Simulation summary

## orthorhombic intermetallic CaFe2Al3 (space group #63), neutral interstitial N atom (N_i), 24-atom cell
PBEsol+DMFT results
largest lasting moment of a d shell in the paramagnet: 1.075 μB
largest instantaneous moment of a d shell: 1.950 μB